DFT results

When a neutral Cd vacancy in CdZn5SeTe5 (space group P3m1) (48-atom cell, from the pure elements) is calculated with MACE-MPA-0 (machine-learned potential), the formation energy is 2.08 eV.

We ran DFT-PBEsol on neutral aluminum on the arsenic site in ordered In0.8Al0.2P0.6As0.4 (space group Imm2) (relative to the pure elements, supercell of 30 atoms) (remark: doubtful: it relaxed to a cell whose proportions differ from the given one's by over 8%) and found that its formation energy is 2.81 eV.

When a neutral copper-site vacancy (next to 12 Cu) in Cu7Si (space group Fm-3m) (32-atom simulation cell, Si-rich chemical potentials) is calculated with PET-OMat-S (machine-learned potential), the formation energy is 0.66 eV.

When a neutral antimony-site vacancy (4-fold site) in AuPd4La2Sb3 (space group P-4m2) (relative to the pure elements, supercell of 30 atoms) is calculated with hybrid DFT (HSE06) (remark: doubtful: it includes the strain energy of another functional's geometry), the formation energy is 2.57 eV.

We ran TM on neutral selenium on the sulfur site (site 1 of 4) in ordered CdS0.5Se0.5 (space group R3m) (relative to the pure elements, supercell of 48 atoms) (remark: doubtful: it includes the strain energy of another functional's geometry) and found that its formation energy is 0.12 eV.

We ran DFT-PBEsol on neutral cadmium on the zinc site (site 1 of 4) in Zn4Cd3O7 (space group Cm) (relative to the pure elements, supercell of 28 atoms) and found that its formation energy is 1.04 eV.

When a neutral gallium-site vacancy (next to 2 N and 2 P) in Ga3NP2 (space group Imm2) (relative to the pure elements, supercell of 30 atoms) is calculated with DFT (r2SCAN), the formation energy is 4.02 eV.

When a neutral Th vacancy in ThIr2Ge2 (space group P4/nmm) (40-atom cell, from the pure elements) is calculated with MACE-MPA-0 (machine-learned potential), the formation energy is 4.53 eV.

We ran DFT (r2SCAN) on a neutral tin-site vacancy in SnAg2SbTe4 (space group P2/m) (relative to the pure elements, supercell of 32 atoms) and found that its formation energy is 1.19 eV.

When neutral hydrogen at an interstitial site in CaGe3S4 (space group Pm) (relative to the pure elements, supercell of 32 atoms) is calculated with hybrid DFT (HSE06) (remark: doubtful: it includes the strain energy of another functional's geometry), the formation energy is 1.23 eV.

We ran hybrid DFT (HSE06) on a neutral Pd vacancy in CoPdAs6 (space group C2/m) (32-atom cell, from the pure elements) (remark: doubtful: it includes the strain energy of another functional's geometry) and found that its formation energy is 2.49 eV.

When a neutral germanium-site vacancy (6-fold site) in NiPt2Ge4 (space group R-3m) (relative to the pure elements, supercell of 28 atoms) is calculated with DFT (r2SCAN), the formation energy is 1.57 eV.